Computed values

crystal  space group  system  theory  surface energy [J/m²]
rhombohedral hafnium titanium carbide HfTi2C2(10-11) surface  R-3m  outermost layer Ti, subsurface C and Hf  r2SCAN meta-GGA  3.21
tetragonal Rh2VSn intermetallic  I4/mmm  (0 0 1) slab, outermost layer a half-occupied layer of Rh, subsurface VSn  r2SCAN meta-GGA  2.11
orthorhombic niobium ruthenium boride NbRuB(0 0 1) surface  Pmma  outermost layer B, subsurface 2 Ru  r2SCAN meta-GGA  3.13
monoclinic Gd2O3  C2/m  (20-1) surface, ending in O over O and 2 Gd  r2SCAN meta-GGA  0.88
tetragonal barium cobalt vanadium oxide BaCo2V2O8(1 1 2) surface  I4_1/acd  outermost layer a half-occupied layer of O, subsurface O, a half-occupied layer of Ba2O2, V, Co, a half-occupied layer of O and O  r2SCAN+U  0.79
monoclinic zinc titanium oxide Zn2Ti3O8(1 0 0) surface  C2/m  outermost layer Zn, subsurface 4 O  r2SCAN meta-GGA  0.52
Ba5LaS6  C2/m  (131) surface, ending in S over Ba5LaS4  r2SCAN+rVV10  0.52
triclinic C2H7GdO8S(0 0 1) surface  P-1  outermost layer H, subsurface H  r2SCAN+rVV10  0.26